Simulation summary

Calculations on a theta-Al₂O₃ (010) slab model (space group C2/m, 7 cation layers, no substrate) (indexed on a 11.8 × 2.9 × 5.6 Å cell, bare) with r2SCAN on r2SCAN+rVV10 geometries (remark: not checked against measurements) yield an energy of the crystal that it was cut from relative to the bulk α (corundum, R-3c) phase of 54.6 meV per cation.